CoAl(BO3)2 [P2/c] / r²SCAN+U / theoretical density 4.29 g cm⁻³ / formation energy ΔE_cp relative to the most competing phases 29 meV atom⁻¹
BaTeF [P4/nmm] / r²SCAN / theoretical density 5.26 g cm⁻³ / formation energy ΔE_cp relative to the most competing phases 137 meV atom⁻¹ / energy of cohesion 4.39 eV/atom / density of states at the Fermi energy 0.17 per eV per atom
K3Ag [C2/m] / r²SCAN / theoretical density 1.69 g cm⁻³ / formation energy ΔE_cp relative to the most competing phases 33 meV atom⁻¹ / energy of cohesion 1.32 eV/atom / density of states at the Fermi energy 0.55 per eV per atom
HfO [P-62m] / r²SCAN / theoretical density 12.98 g cm⁻³ / energy of cohesion 7.39 eV/atom / density of states at the Fermi energy 0.009 per eV per atom
Sn3ZrO8 [P2/m] / r²SCAN / theoretical density 6.47 g cm⁻³ / formation energy ΔE_cp relative to the most competing phases 20 meV atom⁻¹ / energy of cohesion 5.50 eV/atom
BiNaSe2 [C2/c] / r²SCAN+rVV10 / theoretical density 6.13 g cm⁻³ / formation energy ΔE_cp relative to the most competing phases 32 meV atom⁻¹ / energy of cohesion 3.10 eV/atom [observed: BiNaSe2 (NaCl type, disordered cations, Fm-3m): density 6.4 g/cm³ (powder, pycnometer)]
Sn3GaSb4 [Pm-3m] / r²SCAN / theoretical density 6.83 g cm⁻³ / formation energy ΔE_cp relative to the most competing phases 129 meV atom⁻¹ / energy of cohesion 2.79 eV/atom / density of states at the Fermi energy 0.48 per eV per atom
Po2Te3 [R-3m] / r²SCAN+rVV10 / theoretical density 7.91 g cm⁻³ / formation energy ΔE_cp relative to the most competing phases 30 meV atom⁻¹ / energy of cohesion 2.46 eV/atom / density of states at the Fermi energy 0.54 per eV per atom
CuO [Pbam] / r²SCAN+U / theoretical density 6.27 g cm⁻³ / formation energy ΔE_cp relative to the most competing phases 20 meV atom⁻¹ [observed: CuO (tenorite, C2/c): density 6.508 g/cm³ (299 K)]
Sc4TlKTe8 [C2/m] / PBEsol / theoretical density 5.16 g cm⁻³ / formation energy ΔE_cp relative to the most competing phases 53 meV atom⁻¹ / density of states at the Fermi energy 0.27 per eV per atom
NiNa5O4 [Pbca] / r²SCAN+U / theoretical density 2.86 g cm⁻³ / formation energy ΔE_cp relative to the most competing phases 17 meV atom⁻¹
BiSbCl6 [Pmn21] / r²SCAN / theoretical density 3.83 g cm⁻³ / formation energy ΔE_cp relative to the most competing phases 16 meV atom⁻¹ / energy of cohesion 2.66 eV/atom
La2ThO4Te [P4/mmm] / r²SCAN+rVV10 / theoretical density 7.62 g cm⁻³ / formation energy ΔE_cp relative to the most competing phases 13 meV atom⁻¹ / energy of cohesion 7.26 eV/atom